Simulation summary

Q: What does DFT-PBE give for the (100) MoPtNi surface (space group Imm2) (5.4 Å slab)?
A: The WF is 4.51 eV.

Task: estimate the DFT-PBEsol result for cobalt disilicide (space group R-3m) (-1% biaxial strain in the (111) plane).
Answer: electronic DOS in a window of about ±0.4 eV centered on the Fermi energy 0.364 states/eV per atom